DFT results

ωB97M-V/SMD//B3LYP-D4 run on the aqueous cleavage of the Ge-Ge bond of Ge(GeH3)(OH)F-GeH3 (a cluster model of germanium) by OH⁻, 3 further explicit waters, etchant at 1 mol/L, associative path (remark: this method missed its lab check) finished: relative electronic energy of the pre-reactive complex (separated reactants set to zero) = -61.5 kJ mol⁻¹, electronic energy ΔE of transition state 1 (hydrogen transfer and Ge–O bond formation) referenced to the free reactants = -40.2 kJ mol⁻¹, electronic energy of INT1 (adduct) relative to the isolated reactants = -86.8 kJ mol⁻¹, electronic energy of the second transition state (Ge–Ge bond breaking) with respect to the isolated reactants = -23.3 kJ mol⁻¹, electronic energy change from the isolated reactants to the second intermediate (bond cleaved, center bearing a new group) = -23.3 kJ mol⁻¹, electronic energy ΔE of the third TS (transfer of H) measured from the isolated reactants = 11.3 kJ mol⁻¹